When a Mg–Li defect pair (Mg_Hf–Li_i) in m-HfO2 is calculated with HSE (remark: the host may rearrange around Mg_Hf–Li_i(+1)), the metastable (+/0) charge transition level above the VBM is 1.31 eV and the metastable (+/0) charge transition level below the CBM is 4.38 eV.

When P-site C in Na3BP2 in No. 14 (4e site (0.45, 0.06, 0.73)) is calculated with r2SCAN with HSE06 band edges (remark: further charges may be stable), the zero-phonon line for electron capture in charge state 0 is 1.47 eV, the dFC (electron capture, initial charge state 0) is 0.51 eV, the ⟨ħω⟩ (e⁻ capture, initial q = 0) is 38 meV, the lower bound on the electron–phonon coupling strength (Huang–Rhys S) for electron capture at defect charge 0 is 13.6, the classical nonradiative multiphonon (NMP) barrier for electron capture in charge state 0 is 0.44 eV and the luminescence peak if a centre of charge 0 captures an electron radiatively is 0.95 eV.

We ran r²SCAN on a (010)-oriented surface of BaAl4S7 in No. 31 (Ba (out of BaS3) termination above 3 S (out of BaS3) and 2 Al) and found that its surface relaxation Δz of the outer Ba atoms (relative to the slab center, outward positive) is -0.85 Å.

When Cd vacancy in KCdSb in P4/nmm is calculated with r2SCAN+rVV10 with HSE06 band edges, the (0/−) charge transition level above the VBM is 0.03 eV, the (0/−) charge transition level below the CBM is 0.34 eV, the (−/2−) charge transition level above the VBM is 0.12 eV and the (−/2−) charge transition level below the CBM is 0.25 eV.

When H vacancy in Cs3ZnH5 in I4/mcm (site 4c at 0 0 0) is calculated with DD-RSH-CAM (remark: further charges may be stable), the (+/0) charge transition level above the VBM is 3.11 eV, the (+/0) charge transition level below the CBM is 2.00 eV, the (0/−) charge transition level above the VBM is 5.08 eV and the (0/−) charge transition level below the CBM is 0.02 eV.

When a (20-1)-oriented surface of Cu2ZrTe2Se in No. 12 (Se termination above Te) is calculated with r²SCAN, the mean of the two principal surface stresses (tension positive) is 0.4 N/m.

When a random alloy of La0.125Sc0.875VO4 in I41/amd is calculated with HSE, the theoretical band gap is 4.14 eV.

We ran r2SCAN+rVV10 on the (100) surface of Nd3Au3Bi4 in I-43d (ending in 2 Bi over Nd2Au2, from the bulk band edges) (remark: 4f levels left out) and found that its valence band maximum below the vacuum level is 4.50 eV.